{"formula": "SnThLi2S4", "sg": "No. 10", "xc": "DFT (r2SCAN)", "atomic volume [Å^3/atom]": 22.3}
{"formula": "Cr3AlLi4O8", "sg": "No. 2", "xc": "r²SCAN+U", "formation enthalpy [eV per atom]": -2.57}
{"formula": "CdSnGeAsP", "sg": "P1", "xc": "DFT (r2SCAN)", "lightness (L*)": 73, "a* value": 1, "CIE 1976 b* coordinate": 0.00, "C*": 1}
{"formula": "NaKRb2O2", "sg": "No. 72", "xc": "DFT (r2SCAN)", "average electron effective mass [m₀]": 0.38}
{"formula": "ZnPd5P", "sg": "No. 123", "xc": "DFT (r2SCAN)", "unscreened plasma frequency [eV]": 4.69, "r.m.s. Fermi speed [×10⁵ m/s]": 6.63, "resistivity–mean free path product (ρλ) [×10⁻¹⁶ Ω m²]": 15.5, "lowest plasma frequency ω_p [eV]": 4.43, "ω_p,max [eV]": 5.19, "electrical resistivity times electron mean free path (ρ·λ) for transport along the best axis [×10⁻¹⁶ Ω m²]": 12.1}
{"formula": "BiPdRh", "sg": "No. 129", "xc": "DFT (r2SCAN)", "atomic volume [Å^3/atom]": 18.8}
{"formula": "Ru2NdGe2", "sg": "No. 139", "xc": "DFT (r2SCAN)", "abs(C_Q) for Ge [MHz]": 38.1, "position of the highest-frequency peak in the germanium NQR spectrum [MHz]": 6.35}
{"formula": "PtRaCl5", "sg": "No. 15", "xc": "r²SCAN+rVV10", "minimum Pt–Cl interatomic distance [Å]": 2.31, "minimum Ra–Cl interatomic distance [Å]": 3.25}
{"formula": "Al3Pt4Sr2", "sg": "No. 64", "xc": "DFT (r2SCAN)", "reflectivity at 450 nm [%]": 47, "reflectivity at 550 nm [%]": 51, "reflectivity at 633 nm [%]": 58, "reflectivity at 650 nm [%]": 60}
{"formula": "TaCoBa2O6", "sg": "No. 139", "xc": "r²SCAN+U", "hole effective mass in the ab plane [m₀]": 1.7, "hole effective mass along c [m₀]": 0.96}
{"formula": "Rh3CaSi7", "sg": "No. 167", "xc": "DFT (r2SCAN)", "average Ca Bader charge [e]": 1.37, "average Rh Bader charge [e]": -1.19, "average Si Bader charge [e]": 0.31}
{"formula": "thallous chloroplatinate", "sg": "No. 225", "xc": "GW (G₀W₀@r²SCAN)", "computed minimum vertical gap between the valence and conduction bands [eV]": 3.67, "Z factor at the valence band edge": 0.78, "QP weight at the CBM": 0.78, "computed E_gap with SO coupling [eV]": 3.49, "computed smallest direct gap including spin–orbit coupling (SOC) [eV]": 3.61}
{"formula": "FeCu2O4", "sg": "No. 141", "xc": "r²SCAN+U", "log-log slope of magnetic moment versus volume": 0.01, "modulus of hydrostatic compression [GPa]": 72.6}
{"formula": "PdMnCl6", "sg": "No. 162", "xc": "r²SCAN+U+rVV10", "atomic volume [Å^3/atom]": 24.6}
{"formula": "elpasolite LuKCs2F6", "xc": "r²SCAN + spin-orbit coupling", "valence-band spin splitting [meV]": 0.00, "valence-band spin-splitting coefficient α [eV Å]": 0.00, "spin splitting of the conduction band [meV]": 0.00, "CB spin-splitting coefficient α [eV Å]": 0.00}
{"formula": "barium titanium selenide", "sg": "No. 36", "xc": "r²SCAN+rVV10", "EFG V_zz (Ba) [×10²¹ V/m²]": 4.32, "EFG asymmetry parameter η at the Ba site": 0.05, "abs(C_Q) for Ba [MHz]": 24.6, "position of the highest-frequency peak in the barium NQR spectrum [MHz]": 12.3, "EFG V_zz (Ti) [×10²¹ V/m²]": -2.68, "EFG asymmetry parameter η at the Ti site": 0.31}